r2SCAN gives a C-on-As substitution in cubic boron monoarsenide (charge -1) a separation between the carbon atom and each of its 4 nearest boron atoms of 1.72 angstrom and a C–B bond-stretching stiffness for each of the 4 B atoms closest to C of 5.4 eV/Å².
r2SCAN predicts that interstitial C in zinc-blende boron monophosphide (space group F-43m) (charge +1, 1 unpaired electron) has a nearest-neighbor C–B distance of 1.44 angstrom, a bond-stretching force constant k between C and its nearest B neighbor of 31.6 eV/Å², a separation between the carbon atom and each of its 2 nearest phosphorus atoms of 1.75 angstrom and a C–P bond-stretching stiffness for each of the 2 P atoms closest to C of 17.6 eV/Å².